Calculated properties

V2CoIr2CuAl2 in P-4m2 / r2SCAN / density of states at the Fermi level with spin-orbit coupling: 0.28 per eV per atom / cohesive energy Ec including the spin-orbit interaction: 5.30 eV per atom
ordered FeTe1.5Se0.5 in Pm / r2SCAN / density of states at the Fermi level with spin-orbit coupling: 0.31 per eV per atom
tungsten nickel boride WNiB in Pnma / r2SCAN / density of states at the Fermi level with spin-orbit coupling: 0.55 per eV per atom / cohesive energy Ec including the spin-orbit interaction: 6.47 eV per atom
manganese platinum selenide MnPt5Se in P4/mmm / r2SCAN / density of states at the Fermi level with spin-orbit coupling: 0.37 per eV per atom
Hf-Al compound Hf5Al in Cmmm / r2SCAN / density of states at the Fermi level with spin-orbit coupling: 0.98 per eV per atom / cohesive energy Ec including the spin-orbit interaction: 5.75 eV per atom
FeIr2 in C2/m / r2SCAN / density of states at the Fermi level with spin-orbit coupling: 0.73 per eV per atom / cohesive energy Ec including the spin-orbit interaction: 5.89 eV per atom
zirconium tantalum gallium carbide Zr2Ta4Ga3C3 in C2/c / r2SCAN / density of states at the Fermi level with spin-orbit coupling: 0.26 per eV per atom
La6Si2AsI3 in C2/m / r2SCAN+rVV10 / density of states at the Fermi level with spin-orbit coupling: 0.47 per eV per atom
titanium gold nitride Ti2AuN in Cmcm / r2SCAN / density of states at the Fermi level with spin-orbit coupling: 0.36 per eV per atom
LaMgBi2 in P4/nmm / r2SCAN+rVV10 / density of states at the Fermi level with spin-orbit coupling: 0.39 per eV per atom
Zr-Co-Pt compound ZrCoPt2 in I4/mmm / r2SCAN / density of states at the Fermi level with spin-orbit coupling: 0.43 per eV per atom / cohesive energy Ec including the spin-orbit interaction: 5.91 eV per atom
Sc-Ir-Ga compound Sc3Ir4Ga in Pmmm / r2SCAN / density of states at the Fermi level with spin-orbit coupling: 0.13 per eV per atom